Computed values

MACE-MPA-0 (machine-learned potential) predicts that Ta3Mo2C5 (space group Immm) (+2% biaxial strain in the (100) plane) has an energy relative to the unstrained cell of 17.08 meV/atom and a mean in-plane stress, positive in tension of 12.09 GPa. DFT (PBE) gives YIn3N4 (space group Cmmm) (+1.5% biaxial strain in the (100) plane) an energy relative to the unstrained cell of 5.757 meV/atom and a mean in-plane stress, positive in tension of 4.653 GPa.